{"formula": "bare Ru(0001) surface", "case": "C atom (bonded to O and Co, and to 2 Ru of the surface) of intact adsorbed Co(CO)3(NO), coverage 0.99 per nm²", "xc": "PBEsol ΔSCF on r2SCAN+rVV10 geometries", "remark": "not checked against measurements; partly dissociated, with a bond stretched by over 18%", "C 1s CLS with the bare substrate's work function added, vs. gaseous Co(CO)3(NO) (C site bonded to O and Co) [eV]": -3.10}
{"formula": "hydroxylated (-111) surface of monoclinic ZrO2 with 4.5 bridging OH groups per nm²", "case": "C atom (bonded to 2 O and C, and to O of the surface) of intact adsorbed CF3COOH, coverage 0.75 per nm²", "xc": "r2SCAN ΔSCF on r2SCAN+rVV10 geometries", "remark": "not checked against measurements; at best metastable, as a reacted form is lower; a bond of the surface opens", "C 1s binding energy shift relative to C bonded to 2 O and C in gas-phase CF3COOH [eV]": -2.25, "C 1s BE shift due to initial-state effects (ref. C bound to 2 O and C in CF3COOH vapour) [eV]": -0.10, "C 1s BE shift due to final-state effects (ref. C bound to 2 O and C in CF3COOH vapour) [eV]": -2.15}
{"formula": "hydroxylated monoclinic HfO2(-111), with 2.3 terminal OH and 2.3 bridging OH per nm²", "case": "C atom (in C6H18N3Sn; bonded to 3 H and N; one of 6 alike) of the adsorbed product of the step O-H* + Sn(NMe2)4 → O-Sn(NMe2)3* + HNMe2, coverage 0.76 per nm²", "xc": "PBEsol ΔSCF on r2SCAN+rVV10 geometries", "remark": "not checked against measurements; the product may have lower forms", "ΔEB(C 1s) vs. gas-phase Sn[N(CH3)2]4 (C bonded to 3 H and N) [eV]": -0.63}
{"formula": "β-Si3N4(0001) termination carrying 6.0 OH + 6.0 NH per nm²", "case": "C atom (in C3H9Si; bonded to 3 H and Si; one of 3 alike) of the adsorbed product of the step O-H* + SiMe3(NMe2) → O-SiMe3* + HNMe2, coverage 0.67 per nm²", "xc": "r2SCAN ΔSCF on r2SCAN+rVV10 geometries", "remark": "not checked against measurements; the surface is metastable, as it has a lower form; the product may have lower forms", "C 1s core-level shift relative to C bonded to 3 H and one Si in gas-phase SiMe3(NMe2) [eV]": -0.02}
{"formula": "SiO2(101) (α-cristobalite, OSiMe3: 2.4 nm⁻², OH: 2.4 nm⁻²)", "case": "C atom (in a molecule with no bond to the surface; bonded to 3 F and C) of intact adsorbed CF3COOH, coverage 0.61 per nm²", "xc": "HSE06 ΔSCF on r2SCAN+rVV10 geometries", "remark": "not checked against measurements; one of several forms of this termination; at best metastable, as a reacted form is lower", "C 1s binding energy shift relative to C bonded to 3 F and C in gas-phase CF3COOH [eV]": -1.21}
{"formula": "hydroxylated α-Al2O3(0001), with 15.3 bridging OH per nm²", "case": "C atom (in C2H5Al; bonded to 3 H and Al) of the adsorbed product of the step O-AlMe2* + O → O-AlMe(CH2)* + OH (earlier: AlMe3 monomer binds at O-H and loses Me as CH4), coverage 0.73 per nm²", "xc": "r2SCAN ΔSCF on r2SCAN+rVV10 geometries", "remark": "not checked against measurements; the product may have lower forms", "C 1s core-electron binding energy shift (ΔCEBE) relative to C attached to 3 H and Al in an isolated Al(CH3)3 molecule [eV]": -1.86, "initial-state C 1s binding-energy shift vs. C bound to 3 H and Al in gas-phase trimethylaluminum [eV]": -0.91, "relaxation part of the C 1s core-level binding-energy shift relative to C with 3 H and Al neighbors in isolated gas-phase trimethylaluminum [eV]": -0.95}
{"formula": "NH-terminated TiN(111) (1 ML of NH on the sites of the next N layer)", "case": "C atom (in C8H24N4Ta; bonded to 3 H and N; one of 8 alike) of the adsorbed product of the step N-H* + Ta(NMe2)5 → N-Ta(NMe2)4* + HNMe2, coverage 1.08 per nm²", "xc": "RPBE ΔSCF on r2SCAN+rVV10 geometries", "remark": "not checked against measurements; an idealized termination; the product may have lower forms; the hole is probably overscreened in this small cell", "C 1s XPS chemical shift vs. C bonded to 3 H and N in gas-phase Ta[N(CH3)2]5 (adsorbate-free surface work function added) [eV]": -2.04}
{"formula": "clean Si(100)-p(2×2) surface with asymmetric dimers", "case": "C atom (bonded to 2 H, N and C; one of 6 alike) of intact adsorbed Ta(NtBu)(NEt2)3, coverage 0.42 per nm²", "xc": "r2SCAN ΔSCF on r2SCAN+rVV10 geometries", "remark": "not checked against measurements; at best metastable, as a reacted form is lower", "core-level C 1s binding-energy shift (relative to C bonded to 2 H, N and C in gaseous Ta(NtBu)(NEt2)3, a mean over 6 such atoms) [eV]": -0.27, "initial-state part of the C 1s shift (relative to C bonded to 2 H, N and C in gaseous Ta(NtBu)(NEt2)3, a mean over 6 such atoms) [eV]": 1.38, "final-state (screening) part of the C 1s shift (relative to C bonded to 2 H, N and C in gaseous Ta(NtBu)(NEt2)3, a mean over 6 such atoms) [eV]": -1.65}
{"formula": "bare Rh(111) surface", "case": "C atom (bonded to H and 2 C, and to Rh of the surface; one of 4 alike) of intact adsorbed RuCp2, coverage 1.01 per nm²", "xc": "PBEsol ΔSCF on r2SCAN+rVV10 geometries", "remark": "not checked against measurements; partly dissociated, with a bond stretched by over 18%; at best metastable, as a reacted form is lower", "vacuum-referenced C 1s binding-energy shift (work function of the adsorbate-free surface added) vs. C bonded to H, 2 C and Ru in gas-phase bis(cyclopentadienyl)ruthenium [eV]": -1.10}
{"formula": "clean (101)-oriented anatase-type TiO2 surface", "case": "C atom (bonded to H and 2 C, and to Ti of the surface; one of 2 alike) of intact adsorbed MgCp2, coverage 0.86 per nm²", "xc": "PBEsol ΔSCF on r2SCAN+rVV10 geometries", "remark": "not checked against measurements; partly dissociated, with a bond stretched by over 18%", "C 1s core-level shift (CLS) referenced to the C atom with H, 2 C and Mg neighbors in an isolated MgCp2 molecule [eV]": -1.34}
{"formula": "bare Ir(111) surface", "case": "C atom (bonded to H, 2 C and Ru; C-C 1.50 Å, C-Ru 2.16 Å) of intact adsorbed RuCp2, coverage 0.98 per nm²", "xc": "PBEsol ΔSCF on r2SCAN+rVV10 geometries", "remark": "not checked against measurements; partly dissociated, with a bond stretched by over 18%; at best metastable, as a reacted form is lower", "vacuum-referenced C 1s binding-energy shift (work function of the adsorbate-free surface added) vs. C bonded to H, 2 C and Ru in gas-phase bis(cyclopentadienyl)ruthenium [eV]": -0.86}
{"formula": "bare Mo(110) surface", "case": "C atom (bonded to 2 H, C and Si) of intact adsorbed Si(nPr)(OMe)3, coverage 0.65 per nm²", "xc": "PBEsol ΔSCF on r2SCAN+rVV10 geometries", "remark": "not checked against measurements; at best metastable, as a reacted form is lower; the hole is probably overscreened in this small cell; a charge-transfer final state, so the main line may lie higher", "core-level C 1s binding-energy shift (relative to C bonded to 2 H, C and Si in gaseous Si(nPr)(OMe)3, after adding the adsorbate-free surface's work function) [eV]": 0.77}